Simulation summary

r²SCAN+rVV10 predicts that ReCl4 (rhenium tetrachloride) [No. 5] has a maximum altermagnetic spin splitting of 0.20 eV, an average altermagnetic spin splitting of 0.043 eV and an E(lowest non-altermagnetic order) − E(lowest altermagnetic order) of 0.0 meV per magnetic atom. DFT (r2SCAN) predicts that ZnPdF4 [No. 109] has a maximum altermagnetic spin splitting of 0.36 eV, an average altermagnetic spin splitting of 0.053 eV and an E(lowest non-altermagnetic order) − E(lowest altermagnetic order) of 6.2 meV per magnetic atom. DFT (r2SCAN) predicts that NaFeO2 (sodium ferrite) [No. 33] has a maximum altermagnetic spin splitting of 0.16 eV, an average altermagnetic spin splitting of 0.022 eV and an E(lowest non-altermagnetic order) − E(lowest altermagnetic order) of 88.3 meV per magnetic atom. r²SCAN+U gives AlV2O4 [I41/amd] a maximum altermagnetic spin splitting of 0.31 eV and an average altermagnetic spin splitting of 0.064 eV.